Simulation summary

Calculations on Mn₄Ir₆P in I4/mmm with r2SCAN meta-GGA yield a density of 15.29 g/cm³, a cohesive energy of 5.78 eV/atom and a states at Fermi level of 0.493 per eV per atom.
With evGW0 from r2SCAN, we obtain for sodium peroxide (Na₂O₂) in P6̄2m a least direct gap by evGW0 of 7.05 eV.